First-principles data

crystal, space group, system, functional, result, lab value
IrTe2, C2/m, treated as non-magnetic, r2SCAN+rVV10, mass per unit volume 10.37 g cm⁻³; E_coh 4.54 eV/atom; Fermi-level density of states 0.169 per eV per atom, IrTe2 (P-3m1): density 10.3 g/cm³ (X-ray density)
CuScGaO4, R3m, -, r2SCAN+U, mass per unit volume 5.15 g cm⁻³; decomposition energy ΔE_d (compound minus competing phases) 95 meV/atom, -
PdSiS3, Pmma, -, rev-vdW-DF2, mass per unit volume 3.60 g cm⁻³; decomposition energy ΔE_d (compound minus competing phases) 63 meV/atom, -
W3Te, P4/nmm, -, DFT-r2SCAN, mass per unit volume 14.61 g cm⁻³; decomposition energy ΔE_d (compound minus competing phases) 225 meV/atom; E_coh 6.36 eV/atom; Fermi-level density of states 0.43 per eV per atom, -
B24As3P, R3m, -, r2SCAN+rVV10, mass per unit volume 3.37 g cm⁻³; decomposition energy ΔE_d (compound minus competing phases) 3 meV/atom; E_coh 6.09 eV/atom, -
MgB3N3Se, P-3, -, DFT-r2SCAN, mass per unit volume 2.58 g cm⁻³; decomposition energy ΔE_d (compound minus competing phases) 29 meV/atom; E_coh 6.02 eV/atom, -
KBa5Hf4OsTcO18, P2/m, -, DFT-r2SCAN, mass per unit volume 8.00 g cm⁻³; decomposition energy ΔE_d (compound minus competing phases) -3 meV/atom; E_coh 6.49 eV/atom, -
MgVCrCuZnSn, C2/m, -, DFT-r2SCAN, mass per unit volume 6.47 g cm⁻³; decomposition energy ΔE_d (compound minus competing phases) 68 meV/atom; E_coh 3.17 eV/atom; Fermi-level density of states 0.23 per eV per atom, -
ZrNbWN5, P-1, -, DFT-r2SCAN, mass per unit volume 6.78 g cm⁻³; E_coh 6.48 eV/atom, -
ScBi3As4, R-3m, -, r2SCAN+rVV10, mass per unit volume 8.04 g cm⁻³; decomposition energy ΔE_d (compound minus competing phases) 117 meV/atom; E_coh 3.33 eV/atom; Fermi-level density of states 0.00 per eV per atom, -
Ni3TiTe5, P21/m, -, r2SCAN+rVV10, mass per unit volume 6.92 g cm⁻³; decomposition energy ΔE_d (compound minus competing phases) 20 meV/atom; E_coh 3.98 eV/atom; Fermi-level density of states 0.62 per eV per atom, -
Zr6SnSi2, P-62m, -, DFT-r2SCAN, mass per unit volume 6.39 g cm⁻³; decomposition energy ΔE_d (compound minus competing phases) 37 meV/atom; E_coh 5.91 eV/atom; Fermi-level density of states 0.39 per eV per atom, -
NbPO5, P4_2/m, -, DFT-r2SCAN, mass per unit volume 4.56 g cm⁻³; decomposition energy ΔE_d (compound minus competing phases) 259 meV/atom; E_coh 5.85 eV/atom, -
IrSiO4, P2_1, -, DFT-r2SCAN, mass per unit volume 6.69 g cm⁻³; decomposition energy ΔE_d (compound minus competing phases) 78 meV/atom; E_coh 5.77 eV/atom; Fermi-level density of states 0.22 per eV per atom, -
Sb2Po2Te, P-3m1, -, r2SCAN+rVV10, mass per unit volume 7.58 g cm⁻³; decomposition energy ΔE_d (compound minus competing phases) 8 meV/atom; E_coh 2.66 eV/atom; Fermi-level density of states 0.00 per eV per atom, -
BiSnF5, P21/c, -, r2SCAN+rVV10, mass per unit volume 6.73 g cm⁻³; decomposition energy ΔE_d (compound minus competing phases) 18 meV/atom; E_coh 4.05 eV/atom, -
W2FePd, P4/nmm, -, DFT-r2SCAN, mass per unit volume 14.72 g cm⁻³; decomposition energy ΔE_d (compound minus competing phases) 259 meV/atom; E_coh 5.98 eV/atom; Fermi-level density of states 1.01 per eV per atom, -
HfTiCr2Mn2, Imm2, -, DFT-r2SCAN, mass per unit volume 8.13 g cm⁻³; decomposition energy ΔE_d (compound minus competing phases) 76 meV/atom; E_coh 4.10 eV/atom; Fermi-level density of states 0.85 per eV per atom, -
CuMn2S3, Ibam, -, DFT-r2SCAN, mass per unit volume 3.65 g cm⁻³; decomposition energy ΔE_d (compound minus competing phases) 98 meV/atom; E_coh 3.95 eV/atom, -
Y5B, P6_3/mmc, -, DFT-r2SCAN, mass per unit volume 4.31 g cm⁻³; decomposition energy ΔE_d (compound minus competing phases) 255 meV/atom; E_coh 4.37 eV/atom; Fermi-level density of states 0.60 per eV per atom, -
Pb2HfReO6, C2/m, -, DFT-r2SCAN, mass per unit volume 10.87 g cm⁻³; decomposition energy ΔE_d (compound minus competing phases) 67 meV/atom; E_coh 5.73 eV/atom, -
Zn2Ti2O5, C2/m, -, r2SCAN+U, mass per unit volume 4.72 g cm⁻³, -
NiPtF6, Fm-3m, -, DFT-r2SCAN, mass per unit volume 5.11 g cm⁻³; decomposition energy ΔE_d (compound minus competing phases) 96 meV/atom; E_coh 3.69 eV/atom, "NiPtF6 (LiSbF6 type, R-3): density 6.35 g/cm³ (powder)"
SrMgIn2O5, P2_1/m, -, DFT-r2SCAN, mass per unit volume 6.02 g cm⁻³; decomposition energy ΔE_d (compound minus competing phases) 85 meV/atom; E_coh 4.82 eV/atom, -
Co5Ni3, Im-3m, -, DFT-r2SCAN, mass per unit volume 8.94 g cm⁻³; decomposition energy ΔE_d (compound minus competing phases) 113 meV/atom; E_coh 4.61 eV/atom; Fermi-level density of states 1.00 per eV per atom, -
BaW2O7, C2/c, -, DFT-r2SCAN, mass per unit volume 7.57 g cm⁻³; decomposition energy ΔE_d (compound minus competing phases) 38 meV/atom; E_coh 6.38 eV/atom, -
PbWO3, P1, -, r2SCAN+U, mass per unit volume 9.97 g cm⁻³; decomposition energy ΔE_d (compound minus competing phases) 57 meV/atom; Fermi-level density of states 0.15 per eV per atom, -
In2V2Te5, P-3m1, -, r2SCAN+rVV10, mass per unit volume 5.87 g cm⁻³; decomposition energy ΔE_d (compound minus competing phases) 3 meV/atom; E_coh 3.59 eV/atom; Fermi-level density of states 0.01 per eV per atom, -
LiBe4As3, R3m, -, DFT-r2SCAN, mass per unit volume 3.80 g cm⁻³; decomposition energy ΔE_d (compound minus competing phases) 108 meV/atom; E_coh 3.40 eV/atom, -
SrBi2NiSe5, P3, -, DFT-r2SCAN, mass per unit volume 6.22 g cm⁻³; decomposition energy ΔE_d (compound minus competing phases) 74 meV/atom; E_coh 3.40 eV/atom; Fermi-level density of states 0.39 per eV per atom, -
CsAgF6, R-3, -, DFT-r2SCAN, mass per unit volume 4.22 g cm⁻³; decomposition energy ΔE_d (compound minus competing phases) -42 meV/atom; E_coh 2.61 eV/atom, -
FeAlSb, P4/nmm, -, r2SCAN+rVV10, mass per unit volume 6.30 g cm⁻³; decomposition energy ΔE_d (compound minus competing phases) 99 meV/atom; E_coh 3.91 eV/atom; Fermi-level density of states 0.42 per eV per atom, -